(0001)-oriented molybdenum digermanide surface (space group P6222), film thickness 13.5 Å; LAK (remark: doubtful: it includes the strain energy of another functional's geometry); γ_surf: 1.2 J/m2
(110)-oriented intermetallic TaCoCuAl surface (space group F-43m), film thickness 4.2 Å; r2SCAN+rVV10; γ_surf: 2.4 J/m2
zirconium copper gallium selenide (ZrCuGaSe3) (space group Cmcm), (010) slab, film thickness 13.4 Å; r2SCAN; γ_surf: 0.1 J/m2
Ti2GaC MAX phase (space group P63/mmc), (11-20) surface, 6.1 Å film; r2SCAN; γ_surf: 2.5 J/m2
iridium antimonide (IrSb) (space group P63/mmc), (11-20) slab, film thickness 10.0 Å; r2SCAN; γ_surf: 1.2 J/m2
Pt4Cu3Al (space group C2/m), (100) surface, 7.9 Å film; PBEsol; γ_surf: 2.1 J/m2
(001)-oriented intermetallic Pt2Cu surface (space group I4/mmm), film thickness 11.2 Å; MEAM (force field); γ_surf: 2.1 J/m2
DyPd2Sn (space group Fm-3m), (110) surface, 7.1 Å film; PBEsol; γ_surf: 1.0 J/m2
In4SbSe3 (space group I4/mmm), (100) surface, 14.7 Å film; LDA (remark: doubtful: it includes the strain energy of another functional's geometry); γ_surf: 0.4 J/m2
InAl4As3Sb2 (space group C2), (100) surface, 14.1 Å film; PET-OMat-S (machine-learned potential); γ_surf: 1.0 J/m2
Hf4ZnGa (space group P4/mcc), (101) surface, 6.1 Å film; HSE06 (remark: doubtful: it includes the strain energy of another functional's geometry); γ_surf: 1.9 J/m2
sodium lithium zinc selenide (NaLiZnSe2) (space group C2/m), (001) slab, film thickness 7.9 Å; HSE06; γ_surf: 0.3 J/m2
Ni7As2Te (space group I4/mmm), (100) surface, 7.6 Å film; r2SCAN+rVV10 (remark: doubtful: it includes the strain energy of another functional's geometry); γ_surf: 1.1 J/m2
(100)-oriented MgCd4S3Te2 surface (space group I-4m2), film thickness 6.5 Å; AM05 (remark: doubtful: it includes the strain energy of another functional's geometry); γ_surf: 0.4 J/m2
(110)-oriented intermetallic MoRh2Al surface (space group P4/mmm), film thickness 7.9 Å; MACE-MPA-0 (machine-learned potential); γ_surf: 2.3 J/m2
Hf2Ti3CN4 (space group I4mm), (110) surface, 4.4 Å film; PET-OMat-S (machine-learned potential); γ_surf: 1.3 J/m2